Computed values

## InAgGeS4 (I-4)
WC results
formation energy: -0.4 eV per atom

## ordered In0.8Ga0.2Sb (I-4)
DFT-HSE06 results
formation energy: -0.2 eV per atom

## Hg2PdTl2Cl8 (C2/m)
DFT-r2SCAN results
remark: doubtful: it includes the strain energy of another functional's geometry
formation energy: -0.9 eV per atom

## In4Ga2P3As3 (P-4m2)
SG4 results
formation energy: -0.2 eV per atom

## Pt2Co3Fe3 (Pmm2)
MACE-MPA-0 (machine-learned potential) results
formation energy: -0.1 eV per atom

## Sc4AsTe3 (Cmmm)
DFT-HSE06 results
remark: doubtful: it includes the strain energy of another functional's geometry
formation energy: -1.4 eV per atom

## Y2Li2SiS6 (Cc)
DFT-HSE06 results
formation energy: -1.6 eV per atom

## HfAu2BaS4 (I222)
PET-OMAD-S (machine-learned potential) results
formation energy: -1.1 eV per atom

## PbZn5Se2Te4 (P3m1)
DFT-PBEsol results
formation energy: -0.4 eV per atom

## Sn2AlPt9 (P4/mmm)
MACE-MPA-0 (machine-learned potential) results
formation energy: -0.5 eV per atom

## Cu4NiRh5 (P3m1)
SevenNet-0 (machine-learned potential) results
formation energy: 0.0 eV per atom

## Ni7Fe5 (C2/m)
TM results
remark: doubtful: it includes the strain energy of another functional's geometry
formation energy: 0.0 eV per atom

## ordered CsInAs0.75P0.25 (P1)
DFT-HSE06 results
formation energy: -0.5 eV per atom

## ordered HgGaS1.5Te0.5 (Pm)
DFT-r2SCAN results
formation energy: -0.3 eV per atom

## In2SnC (P63/mmc)
DFT-PBEsol results
formation energy: 0.6 eV per atom

## Li5PO5 (C2/m)
DFT-PBEsol results
formation energy: -2.1 eV per atom

## SrNS4 (P-1)
WC results
formation energy: -0.6 eV per atom

## NiZrAs (Cmcm)
vdW-DF-cx results
remark: doubtful: it includes the strain energy of another functional's geometry
formation energy: -0.5 eV per atom

## HgCu2SiSeS2Te (Cm)
DFT-HSE06 results
formation energy: -0.4 eV per atom

## CoFePt2 (Imm2)
DFT-HSE06 results
remark: doubtful: it includes the strain energy of another functional's geometry
formation energy: -0.3 eV per atom

## In4AlP2As3 (R3m)
AM05 results
remark: doubtful: it includes the strain energy of another functional's geometry
formation energy: -0.2 eV per atom

## Al2SrP2 (P63/mmc)
DFT-r2SCAN results
formation energy: -0.9 eV per atom

## Hf3PdCoAuAl3 (P-6)
DFT-r2SCAN results
formation energy: -0.6 eV per atom

## Al6Ba5 (P-6m2)
TPSS results
remark: doubtful: it includes the strain energy of another functional's geometry
formation energy: -0.2 eV per atom